Ag on a lattice site in diamond-cubic Ge (Fd3̄m) (at the measured lattice, charge -2, spin 1/2, about Cs symmetry, nucleus: Ge with 3 Ge at 2.41 to 2.45 Å and 1 Ag at 2.43 Å, 3.95 Å from the atom with the most spin, mean of 2 alike) was studied in DD-PBE0 on HSE06 geometries (remark: probably depends on the cell's size; sensitive to the k-mesh; the isotropic part lacks core polarization), where its isotropic ⁷³Ge hyperfine constant equals -17.3 MHz and its anisotropic ⁷³Ge hyperfine coupling constant b (A∥ = a + 2b) equals -2.42 MHz.